At the r2SCAN+D4 level, Ag5BiSe4 (space group P2/c) shows a density of 7.85 g/cm^3 and a formation energy ΔEcp relative to the most competing phases of 42 meV atom⁻¹.

According to r2SCAN+rVV10, Cl2CsCu (space group Amm2, No. 38) has a density of 3.91 g/cm^3, a formation energy ΔEcp relative to the most competing phases of 79 meV atom⁻¹ and a cohesive energy of the solid of 3.32 eV atom⁻¹.